Calculated properties

* a-InGaZnO (In:Ga:Zn = 1:1:2), Zn atom (bonded to 4 O and 1 H; to 4 O without the defect; 1.78 Å from the defect) at interstitial H (charge -1; as H on metal; nearest metals Ga at 1.7 Å, Zn at 1.8 Å, Zn at 2.3 Å, Ga at 2.4 Å and Ga at 3.5 Å): r2SCAN (remark: not checked against measurements; a learned potential made the glass; usually not the lowest form at this charge; without the cell's charged background, about 0.2 eV higher per unit of positive charge; with the core hole its sign may differ) initial-state Zn 1s core-level shift (CLS) from the mean Zn binding energy in the defect-free film -0.10 eV, initial-state Zn 1s core-level binding energy shift relative to the same atom in the defect-free structure -0.08 eV
* 3C-carborundum, defect pair of a phosphorus-for-silicon substitution and a boron-for-carbon substitution, 3C polytype, charge +1, spin 1/2, about Cs symmetry, nucleus: C with 4 Si at 1.89 Å, 6.16 Å from the atom with the most spin, mean of 2 alike: HSE06 (remark: probably depends on the cell's size) A_iso(¹³C) 3.42 MHz, dipolar part of the ¹³C hyperfine interaction, (A∥ − A_iso)/2 2.30 MHz, local spin population from Voronoi analysis 0.020 electrons, s-orbital spin population in the atom's PAW sphere 0.001 electrons, local p-channel spin population (PAW-sphere projection) 0.012 electrons
* (101) surface of α-cristobalite SiO2 with a single-silanol density of 4.9 nm⁻², Sb atom (in C8H23OSb2Si2; bonded to 2 Si and Sb) of the adsorbed product of the step O-Sb(OEt)2* + Sb(SiMe3)3 → O-Sb(OEt)(Sb(SiMe3)2)* + SiMe3(OEt) (earlier: Sb(OEt)3 binds at O-H and loses OEt as EtOH), surface concentration Γ = 0.61 nm⁻²: r2SCAN+rVV10 (remark: the product may have lower forms) shortest Sb-Si bond distance 2.58 angstrom, longest Sb–Si bond 2.59 angstrom, internuclear distance of the antimony-antimony bond 2.82 angstrom, vertical offset Δz from the highest non-H atom of the pre-adsorption surface 2.2 angstrom
* fluorinated monoclinic HfO2(-111), with 18.3 F per nm², recoil ejection of O from the surface, kick 50° from the outward normal at a random open azimuth to the O atom, which has 3 O-Hf bonds to the surface and lies 1.84 Å below the highest atom, 1.31 nm² cell at 0 K, one trajectory after a recoil of 14.48 eV: r2SCAN molecular dynamics ΔPE at 70.88 fs 11.64 eV, ΔPE at 85.28 fs 11.86 eV
* rutile (titanium(IV) oxide), rhenium-for-titanium substitution, charge 0, spin 3/2, about D2h symmetry, nucleus: O with 3 Ti at 1.94 to 1.99 Å, 5.45 Å from the atom with the most spin, mean of 4 alike: PBEsol on HSE06 geometries a_iso(¹⁷O) -0.59 MHz, anisotropic part b of the ¹⁷O hyperfine interaction (A∥ = a_iso + 2b) -0.04 MHz, ¹⁷O quadrupole coupling constant 0.96 MHz, local spin population from Voronoi analysis 0.001 electrons
* dissociation step *Ir(CO)3 → *Ir(CO)2 + *CO on the (100) facet of Ir: r2SCAN+rVV10//rev-vdW-DF2 (remark: this method puts whole depositions too far uphill) reaction energy relative to isolated adsorbed species, without coadsorbate interactions -0.27 eV
* the aqueous equilibrium [Cr(C2H5O7P2)(H2O)4] ⇌ [Cr(C2H5O7P2)(OH)(H2O)3]⁻ + H⁺, ligand, in any protonation state: 1-hydroxyethane-1,1-diphosphonate: LC-ωPBE-D3(BJ)/SMD//B3LYP-D4 with no outer waters and a literature proton hydration energy (remark: the same calculation in ωB97M-V/SMD missed its lab check; the method's mean absolute error on like measurements is 4.1 log units) acid dissociation exponent at 25 °C 4.6
* HfCp2NCl adsorbed on Hf/N-terminated HfN(100): rev-vdW-DF2 Hf–N bond distance in the adsorbate 1.92 angstrom
* atomic F on the Si/Ti-terminated C54-TiSi2(131) surface, axes a < b < c, the most weakly bound atom of an adsorbed layer of 5.4 F atoms/nm² (4 per cell), with the others left on the surface, most stable site: rev-vdW-DF2 lowest of three vibrational eigenfrequencies with only the F atom free to move 134 cm^-1, frequency ν of the second stiffest of the three localized F modes with the host held fixed 192 cm^-1, highest of the three vibrational frequencies of F (host atoms fixed) 459 cm^-1
* N in-diffusion at Si-terminated NbSi2(10-12), weakest-bound N_ads of 10 per cell (9.8 atoms nm⁻²), starting in the first 2.15 Å below the surface and ending 2.15–4.3 Å below it, both at minimum-energy sites, coadsorbates staying on the surface: r2SCAN+rVV10 + harmonic transition-state theory on rescaled rev-vdW-DF2 geometries and vibrations (remark: not checked against measurements; the layer reconstructs the surface, and other reconstructions may be lower) decimal logarithm of the rate constant k in reciprocal seconds at 200 °C -7.9, decimal logarithm of the rate constant k in reciprocal seconds at 300 °C -4.2, decimal logarithm of the rate constant k in reciprocal seconds at 400 °C -1.6
* Zn(C2H5)2 on the Rh(111) surface at a hexafluoroacetylacetonate precoverage of 1.3 nm⁻², 1.57 nm² cell, hfac: hexafluoroacetylacetonate: optB88-vdW//rev-vdW-DF2 (remark: the same calculation in rev-vdW-DF2 missed its lab check on clean surfaces; an adsorbed state may be short-lived; it may split as it lands) binding energy to the surface (negative if bound) -1.32 eV
* AlN(10-10) passivated with one OH group on every outermost Al and one H atom on every outermost N, band of the Hf-Cl stretch of Cl bonded to Hf (2 modes per cell) at the reacting site after the step O-H* + HfCl4 → O-HfCl3* + HCl, computational cell 0.9 nm² in area: rev-vdW-DF2 (remark: the product may have lower forms) mean bond distance of the stretching bonds 2.381 angstrom
* decomposition of surface-bound CHCHCC to surface-bound C2H2 and C2 on aluminum-terminated Ni2Al3(10-11): r2SCAN+rVV10//rev-vdW-DF2 (remark: the same calculation in rev-vdW-DF2 missed its lab check) energy barrier for the surface reaction from the adsorbed initial state 1.28 eV
* interstitial H near the interface of HfO2/SiO2 on Si(001), 4.8 Å into the amorphous HfO2 from interface 2, the first interface of SiO2 with HfO2, bonded to 1 O at charge +1, bonded to 3 Hf at charge -1: HSE06 (remark: one site in one model; one charge is only metastable; the H stays a proton, with its electrons on the stack's own atoms; this method missed its lab check; includes rebonding) total mass-weighted displacement, 0/-1 6.9 amu^½ Å
* defect complex of an oxygen vacancy and an added fluorine atom near the a-SiO2/a-InGaZnO4 heterointerface (model 2), 1.2 Å into the a-InGaZnO4 from interface 1: HSE06 (remark: one site in one model; the defect moves or rebonds away from this site; a nearby site is lower; a lower state of another sort isn't counted; a lower structure may be missing; not checked against measurements) energy to release F to an interstitial site 7.0 Å into amorphous InGaZnO4, Fermi level at the VBM of amorphous InGaZnO4 1.49 eV
* hexagonal lanthanum sesquioxide, silicon-for-lanthanum substitution, charge 0, spin 1/2, about Cs symmetry, nucleus: Si with 4 O at 1.65 to 1.68 Å, part of the defect, 3.95 Å from the atom with the most spin: r2SCAN on HSE06 geometries (remark: this charge is never the stable one; probably depends on the cell's size; the isotropic part lacks core polarization) isotropic ²⁹Si hyperfine parameter A_iso -15.2 MHz, anisotropic ²⁹Si hyperfine constant b (A∥ = a + 2b) -0.37 MHz
* reaction Ru(EtCp)2* → Ru(EtCp)* + (EtCp)* on Ru(10-15) precovered with 5.9 O per nm², slab area 1.69 × 10⁻¹⁴ cm² per cell: harmonic transition-state theory on RPBE//rev-vdW-DF2 (remark: the layer rearranges into a higher form than its reference, and a lower one may exist; the search may have missed a lower arrangement of the layer; may be too fast, as any rise to the separated fragments isn't counted) base-10 logarithm of the reaction probability per incident gas molecule at 300 °C, if not blocked by the layer -15.3
* Cu substituting for Si at the Σ3 (111)[1-10] symmetric tilt grain boundary in fluorite NiSi2, one solute atom per 0.88 nm²: PBEsol (remark: not checked against measurements) minimum segregation energy over all sites, relative to a substitutional site in bulk NiSi2 (negative if bound) 1.30 eV
* inward diffusion of S at the Cu(100) surface, 1.7 S atoms/nm², from its most stable site on the surface to that 2.15 to 4.3 Å deep: rev-vdW-DF2 (remark: not checked against measurements; the saddle leads to a state with a displaced host atom) energy barrier for the entire pathway, neglecting zero-point vibrational energy 4.24 eV, zero-point energy correction to the barrier 0 eV, preexponential factor A at 300 °C 2.6e+12 s⁻¹
* Hf0.5Zr0.5O2:(Gd,F) in the polar Pca2₁ phase, 12.5% cation-site Gd and 6.25% anion-site F, zero stress, one Hf14Zr14Gd4O60F4 special quasirandom structure (SQS): LDA (remark: not checked against measurements) polycrystalline bulk modulus in the Hill approximation 221 GPa, arithmetic mean of the Voigt and Reuss shear moduli 103 GPa
* low-density amorphous structure of InGaZnO4 at 5.53 grams per cubic centimetre, In atom (neighbours O at 2.08, 2.13, 2.14, 2.41 and 2.58 Å; nearest metal Ga at 3.10 Å; 1.93 Å from the defect) with the most spin in its sphere at an O vacancy with one H 3.2 Å away (charge 0; as H on metal; the missing O was bonded to 3 In and 1 Ga; the metals nearest to the vacant site are In at 1.9 Å, Zn at 2.1 Å, In at 2.3 Å, Ga at 3.0 Å and Ga at 3.5 Å): LAK on r2SCAN geometries (remark: a learned potential made the glass; this form is never the stable one in HSE06) s-orbital spin population in the atom's PAW sphere 0.131 electrons, l = 1 projected spin population in the atom's PAW augmentation sphere 0.069 electrons, d component of the site-projected spin magnetisation (PAW sphere) 0.000 electrons
* interstitial chlorine in amorphous indium gallium zinc oxide (In:Ga:Zn = 5:1:6), at a site where it rests at charge -1 as a chloride ion, with Cl bonded to Zn at 2.42 Å, Ga at 2.63 Å, Zn at 2.79 Å, In at 2.84 Å, Fermi level at the conduction band minimum, against ½Cl2: HSE06 (relaxed in HSE06) (remark: a learned potential made the glass; not checked against measurements; one site in one model) defect formation energy, q = -1 -0.89 eV
* the aqueous cleavage of the Si-O bond of SiF3-OSi(OH)3 (a cluster model of SiO2) by OH⁻, no further explicit waters, etchant at 1 mol/L, associative path: LC-ωPBE-D3(BJ)/SMD//B3LYP-D4 (remark: this method missed its lab check; with so few waters the separated reactants lie too high, so the etchant seems too reactive) ΔG_RC relative to isolated reactants (T = 25 °C) -61.2 kJ mol⁻¹, activation free energy ΔG‡ from the isolated reactants to TS1 at 25 °C (H transfer with formation of the Si-O bond) -53.0 kJ mol⁻¹, Gibbs energy of the addition intermediate at 25 °C measured from the isolated reactants -134.7 kJ mol⁻¹, Gibbs free energy of TS2 (Si–O bond cleavage with H transfer) relative to the separated reactants at 25 °C -43.0 kJ mol⁻¹, relative Gibbs energy of the post-reaction complex (25 °C, separated reactants as zero) -91.9 kJ mol⁻¹
* MoCl5 on the (321) surface of molybdenum precovered with 7.2 CH3 species per nm², slab area 1.11 × 10⁻¹⁴ cm² per cell: optB88-vdW//rev-vdW-DF2 (remark: the same calculation in rev-vdW-DF2 missed its lab check on clean surfaces; the layer rearranges into a higher form than its reference, and a lower one may exist; an adsorbed state may be short-lived; it may split as it lands; the search may have missed a lower arrangement of the layer) adsorption energy penalty vs. the clean surface (positive = weaker binding) 4.38 eV
* protolytic elimination of HF from RhF6 + HCOOH to form Rh(HCOO)F5 in the gas phase: PBE0-D3(BJ)//ωB97X-D3(BJ) (remark: the same calculation in ωB97M-V missed its lab check on activation energies) relative enthalpy of the transition state at 298 K, quartet path, step 2/3, versus separated reactants 71.9 kJ mol⁻¹
* AlH(CH3)2* → AlH(CH3)* + CH3* step on a mixed Al/Rh-terminated RhAl(110) slab carrying 3.0 co-adsorbed PF3 per nm², slab area 1.01 × 10⁻¹⁴ cm² per cell: r2SCAN+rVV10//rev-vdW-DF2 (remark: the same calculation in rev-vdW-DF2 missed its lab check on clean surfaces' barriers; the layer rearranges into a higher form than its reference, and a lower one may exist) energy barrier for the surface reaction from the adsorbed initial state 0.16 eV, transition-state energy relative to the gas-phase reactant -2.36 eV
* H3PO4-mediated Ge–O cleavage of Ge(OH)F2-OSiH3 in water (cluster model for the oxide of SiGe), explicit solvation by 3 further H2O, 1 mol dm⁻³ etchant, by an associative mechanism: ωB97M-V/SMD//B3LYP-D4 (remark: this method missed its lab check) third-intermediate (adduct) electronic energy relative to the reactants at infinite separation -84.3 kJ mol⁻¹, TS4 electronic energy for the H-transfer step referenced to the reactants at infinite separation -68.7 kJ mol⁻¹, ΔE(INT4, adduct) vs. separated reactants -72.3 kJ mol⁻¹, ΔE_el(TS5, Ge–O cleavage) vs. separated reactants -55.2 kJ mol⁻¹, electronic energy of the product complex relative to the isolated reactants -70.9 kJ mol⁻¹
* third transition state in the aqueous cleavage of the Si-N bond of SiF2-NH in the ring SiF2NH(SiH2NH) (a cluster model of silicon nitride) by HF, 3 further explicit waters, etchant at 1 mol/L, associative path; at this point: Si-N breaks: B3LYP-D4/C-PCM length of the Si–N bond to the leaving group 2.512 angstrom, magnitude of the imaginary vibrational frequency 169 cm^-1
* adsorbate-free W(110), C atom (in C12H30MoN4; bonded to N and 3 C; one of 2 alike) of reacted Mo(NtBu)2(NMe2)2 (split into C10H24MoN3 (on W) and C2H6N (on W)), surface concentration Γ = 0.67 nm⁻²: PBEsol ΔSCF on r2SCAN+rVV10 geometries (remark: its lab check passed, but had no case like this; other products may be lower) C 1s core-level binding energy relative to E_F (calibrated against one experimental peak) 285.94 eV
* W(001)/Hf0.5Zr0.5O2/W(001) heterostructure with Hf0.5Zr0.5O2 in the orthorhombic phase, F on O's site (2.1 Å into the orthorhombic Hf0.5Zr0.5O2 from the electrode's outer plane that the polarization points towards; nearest its centre are F at 0.0 Å, Hf at 2.2 Å and W at 2.2 Å) in a stack: PBEsol on r2SCAN geometries (remark: atoms' shifts narrowly missed their lab check; one small model of the interface) defect-induced initial-state Hf 4f binding-energy shift for one atom 2.2 Å from the defect center (lower-valued of 2 site types at that distance) 0.09 eV, defect-induced initial-state Hf 4f binding-energy shift for one atom 2.2 Å from the defect center (higher-valued of 2 site types at that distance) 0.30 eV, defect-induced initial-state W 4f core-level shift for one atom 2.2 Å from the defect center -0.09 eV, defect-induced initial-state O 1s core-level shift for one atom 2.5 Å from the defect center 0.04 eV, defect-induced initial-state O 1s core-level shift for one atom 2.7 Å from the defect center 0.06 eV, defect-induced initial-state O 1s core-level shift for one atom 2.8 Å from the defect center 0.05 eV
* HfSiO4 in the amorphous state, reaction Si-O + CH3OH → Si-OCH3 + H-O of one molecule with one Si-O bond, one representative 1.66 Å bond, the attacked silicon having 4 O neighbours and the leaving O having 1 Si and 2 Hf neighbours at 100° and 101° from the bond, pre-reaction complex: r2SCAN+rVV10 (remark: a learned potential made the glass; other bonds change too) q_Bader(attacked Si) 3.22 e, partial charge (Bader) on the leaving O -1.44 e, net atomic charge of the molecule's O from Bader analysis -1.24 e, Bader charge on the transferred H atom 0.66 e
* rock-salt magnesium monoxide, defect pair of a nitrogen-for-oxygen substitution and a nitrogen-for-oxygen substitution, charge +3, spin 1/2, about C2v symmetry, nucleus: Mg with 5 O at 1.97 to 2.13 Å and 1 N at 2.17 Å, 2.17 Å from the atom with the most spin, mean of 2 alike: r2SCAN on HSE06 geometries (remark: the isotropic part lacks core polarization) isotropic hyperfine constant a(²⁵Mg) -5.90 MHz, b(²⁵Mg) = (A∥ − a)/2 -1.11 MHz